DFT results

crystal; symmetry; theory; bulk modulus B_0 [GPa]
Na2LiInBrCl5; P1; PET-MAD-S 1.6 (machine-learned potential); 16
Sc2Ni5RhB4; Cmmm; PET-OMat-S (machine-learned potential); 211
MoCu₃Al₂; P4/mmm; GGA-PBEsol; 165
Sc₃MoRu₄; P4/mmm; HSE; 176
SrAu2SiS3Se; P1; r²SCAN; 26
Ba₂MgSeO₆; Fm3̄m; AM05; 124
Be₂CdZnTe₄; P3m1; HISS+SOC; 52
CsKS; P4/nmm; PET-OMAD-S+D3(BJ) (machine-learned potential); 21